Simulation summary

Q: What does r2SCAN give for In- and Nb-codoped o-Hf0.5Zr0.5O2 (Pca2₁), In at 12.5% and Nb at 12.5% of the cation sublattice (zero pressure, one Hf12Zr12In4Nb4O64 SQS) (remark: not checked against measurements)?
A: The Hill bulk modulus, BH is 177 GPa and the GH is 99 GPa.

Q: What does LC-ωPBE-D3(BJ)/SMD//B3LYP-D4 with no outer waters give for the aqueous conversion of [Ge(C6H5O7)(OH)2(H2O)]⁻ (octahedral, singlet, ligand bound by 1 alcohol O and 2 carboxyl O, protonated at carboxyl O) to [Ge(C6H6O7)(OH)3]⁻ (trigonal bipyramidal, singlet, ligand bound by 1 alcohol O and 1 carboxyl O, protonated at carboxyl O ×2) (balanced by liquid water; ligand, in any protonation state: citrate) (remark: not checked against measurements)?
A: The standard Gibbs free energy change at 25 °C is 3.5 kJ mol⁻¹.

Task: estimate the r2SCAN-D4//ωB97X-D3(BJ) result for the process RhBr(g) + e⁻ → Rh⁺(g) + Br(g) + 2e⁻ (remark: not checked against measurements; includes a large, rough spin-orbit shift; an atom's spin-orbit lowering may be too small).
Answer: reaction threshold energy from thermochemistry at 0 K 10.86 eV

Task: estimate the r2SCAN+rVV10//rev-vdW-DF2 result for C2H6 on the silicon-terminated IrSi(011) surface, Miller index referred to axes b < a < c (remark: the same calculation in rev-vdW-DF2 missed its lab check).
Answer: adsorption energy ΔE_ads (exothermic negative) -0.30 eV and E_f (vs. CH4(g), H2(g)) 0.50 eV

Q: What does LAK on r2SCAN geometries give for an In atom (bonded to 6 O; 3.49 Å from the defect) at interstitial H (charge -1; as H on metal; nearest metals In at 1.9 Å, In at 2.0 Å, Ga at 2.8 Å, Ga at 3.0 Å and In at 3.5 Å) in amorphous In-Ga-Zn-O (In:Ga:Zn = 3:2:1) (remark: such values missed their lab check, which had only other elements; a learned potential made the glass; the structure isn't a minimum in HSE06; usually not the lowest form at this charge)?
A: The QCC C_Q for In-115 is 133 MHz.

Task: estimate the ωB97M-V//PBE0-D3(BJ) result for the gas-phase reaction ZnH2 + H2S → ZnH(SH) + H2 (remark: not checked against measurements; the barrier from the reactants' complex may be much higher).
Answer: HTS − ΣH(separated reactants) at 298 K, one step 68.0 kJ mol⁻¹, single-step Gibbs energy of the transition state relative to separated reactants at 298 K and 1 bar 102 kJ mol⁻¹, single-step Gibbs energy of the transition state relative to separated reactants at 500 K and 1 bar 125 kJ mol⁻¹ and single-step Gibbs energy of the transition state relative to separated reactants at 700 K and 1 bar 147 kJ mol⁻¹

Task: estimate the PBEsol on HSE06 geometries result for Ga_N in wurtzite GaN (S = 3/2 center, net charge +1, symmetry ~C3v).
Answer: total gallium spin population 1.91 electrons and total nitrogen spin population 1.09 electrons

Task: estimate the r2SCAN with HSE06 band edges result for H_C in zincblende SiC (remark: a further charge may be stable).
Answer: highest stable defect charge state 3 e and lowest stable charge state q 0.00 e

Task: estimate the transition-state theory with Eckart tunneling on PW6B95-D3(BJ)//ωB97X-D3(BJ) result for the conversion of Ir(acac)(CO)2 to IrH(acac)(CH3)(CO)2 by vapor-phase oxidative addition of CH4 (acac: acetylacetonate) (remark: the same calculation in ωB97M-V missed its lab check on rates; may be far slower at low pressure).
Answer: decadic logarithm of the reaction rate constant in cm³ per molecule per second at 100 °C in the high-pressure limit -37.3, decadic logarithm of the reaction rate constant in cm³ per molecule per second at 200 °C in the high-pressure limit -32.0, decadic logarithm of the reaction rate constant in cm³ per molecule per second at 300 °C in the high-pressure limit -28.5 and decadic logarithm of the reaction rate constant in cm³ per molecule per second at 400 °C in the high-pressure limit -26.0

Task: estimate the transition-state theory on r2SCAN+rVV10 result for the reaction Si-O + NH3 → Si-NH2 + H-O of one molecule with one Si-O bond in amorphous Al2SiO5 network (at one 1.61 Å bond of the attacked SiO4 unit, selected for low transition-state energy, the leaving O bridging 1 Si and 1 Al at an angle of 122°) (remark: not checked against measurements; a learned potential made the glass; other bonds change too; the search is unsure in glasses with a metal; rough, as the saddle's unstable mode wasn't resolved; the attacked bond doesn't fully break; no tunnelling or back reaction).
Answer: base-10 logarithm of the per-bond reaction rate in s⁻¹ under equilibrium with the gas phase (p = 1 bar, T = 400 °C) -0.1 and base-10 logarithm of the per-bond reaction rate in s⁻¹ under equilibrium with the gas phase (p = 1 bar, T = 900 °C) 2.0

Task: estimate the HSE06 ΔSCF on r2SCAN+rVV10 geometries result for a surface O atom (bonded to H and Si, and to In of the adsorbate; level with the adsorbate-free surface's top heavy atom) beside reacted InMe3 (split into C2H6In (on Ge and O) and CH3 (on Si)) on Si0.5Ge0.5(100), with OH on each dimer's Si and H on its Ge, on alternate sides of the row (coverage 0.82 per nm²) (remark: its lab check passed, but had no case like this; one random arrangement of the alloy; other products may be lower).
Answer: O 1s binding energy (referenced to the vacuum level of the adsorbate-free surface, calibrated to one measured line) 537.32 eV

Q: What does RPBE ΔSCF on r2SCAN+rVV10 geometries give for a C atom (bonded to 3 C and Ru; one of 2 alike) of intact adsorbed Ru(EtCp)2 on Ru(0001), with a quarter layer of O in hcp hollows (2×2) (coverage 0.99 per nm²) (remark: not checked against measurements; the hole is probably overscreened in this small cell)?
A: The core-level C 1s binding-energy shift (relative to C bonded to 3 C and Ru in gaseous Ru(EtCp)2, after adding the adsorbate-free surface's work function) is -0.09 eV.

Task: estimate the B2GP-PLYP-D3(BJ)//ωB97X-D3(BJ) result for the gas-phase dissociative ionization e⁻ + ZnMe2(NCMe) → ZnMe2 + MeCN⁺ + 2 e⁻ (NCMe: acetonitrile) (remark: not checked against measurements).
Answer: reaction threshold energy from thermochemistry at 0 K 12.23 eV

Task: estimate the scalar-relativistic LDA result for a free pair of neutral helium and mercury atoms (lowest electronic state found, unrestricted calculation) (remark: unlike r2SCAN's).
Answer: difference between the numbers of majority- and minority-spin electrons at 0.35 Å 0.00 and difference between the numbers of majority- and minority-spin electrons at 0.4 Å 0.00

Q: What does RPBE//rev-vdW-DF2 give for the reaction Mo(N(CH3)2)4(NH)* → Mo(HN(CH3)2)(N(CH3)2)3N* on Mo/N-terminated β-Mo2N(001) (remark: this method puts whole depositions too far uphill)?
A: The ΔE_rxn (species adsorbed separately) is 0.55 eV.

Q: What does ωB97X-D3(BJ) give for the entrance-channel complex of the protolysis TiCl4(g) + (CH3)3CNH2(g) → Ti((CH3)3CNH)Cl3(g) + HCl(g) (in the singlet electronic state)?
A: The ΔS(298 K, 1 bar) relative to separated reactants is -163.0 J/(mol K) and the Σq_Hirshfeld (atoms of reactant 1) is -0.22 e.